Computed values

According to MS-PBEl, RuF2Br2 (Cmmm) (remark: not the ground state; doubtful) has a hole effective mass m_h* harmonically averaged over directions of 1.305 mₑ. At the DFT-PBEsol level, AsNO (Cc) (on the lattice of PNO) shows a hole effective mass m_h* harmonically averaged over directions of 1.387 mₑ, a G_VRH of 17.71 GPa, a Hill-averaged Young's modulus of 48.97 GPa, a Poisson's ratio (Voigt–Reuss–Hill average) of 0.383 and a longitudinal sound velocity v_l (polycrystalline) of 4.519 km s⁻¹.